Computed values

At the transition-state theory on r²SCAN+rVV10 (no better than guessing on published processes) level, the initial uptake of MoCl5 after the inhibitor benzotriazole (100 Pa; a layer with a one-molecule gap in each cell wherever it stays) on bare (100) face of TiN vs. amorphous SiO₂ with 4.1 OH per nm² (precursor at 10 Pa) (remark: this method missed its lab check on sticking probabilities; first steps on ideal surfaces, not a film's selectivity; one patch of a glass that a learned potential made; the slab has a lower form; this approach missed its lab check on selectivity; uptake on SiO2 may be too low; uptake on TiN(100) is rough) shows a log10 of the uptake rate on TiN(100) over that on SiO₂ at 250 °C of -4.7 and a log10 of the uptake rate on TiN(100) over that on SiO₂ at 400 °C of -3.7.